Simulation summary

compound  symmetry  theory  formation energy [eV/atom]
Ba₂GaO₄  I4/mmm  r²SCAN  -2.36